DFT results

According to BLYP, Au4Bi4O4S3Se in Imm2 (remark: doubtful: it includes the strain energy of another functional's geometry) has a mixing energy relative to AuBiOS and AuBiOSe in the Cmme structure of 1.899 meV per atom.